Calculated properties

Crystal, System, Method, Remark, Segregation energy from a substitutional site in bulk Ru (negative if bound) [eV]
Mg at the Σ13 (31-40)[0001] symmetric tilt grain boundary in hcp Ru, "substituting for Ru 0.6 Å from the boundary plane, one solute atom per 0.83 nm²", r2SCAN, this method missed its lab check, -0.47
Ag at the Ru(0001)/Ti(0001) coincidence interface, "substituting on the most open Ru site, one solute atom per 1.01 nm², matched at 16:13 surface cells, rotated by 13.9°, Ti strained by 2.2% and 2.2%", r2SCAN, "not checked against measurements; an idealized interface, with no sites tried inside the Ti; a lower structure may exist", -0.68